DFT results

formula; symmetry; functional; overall share of the conduction edge's spins on one axis in r2SCAN [%]; valley splitting of the valence edge in r2SCAN [meV]
In3AsTe2Br2; P3m1; r2SCAN with spin-orbit coupling; 50; 0.000
Cu2HgI4; P-4m2; r2SCAN with spin-orbit coupling; 50; 0.000